Simulation summary

We ran r²SCAN+rVV10 on Tb-doped monoclinic Hf0.5Zr0.5O2 (P21/c) with Tb on 12.5% of cation sites and charge-compensating vacancies on 3.12% of O sites (stress-free, one quasi-random Hf14Zr14Tb4O62 cell) and found that its average Born effective charge of Tb is 3.97 e, its average Born effective charge of Hf is 5.12 e, its average Born effective charge of Zr is 5.19 e and its average Born effective charge of O is -2.58 e.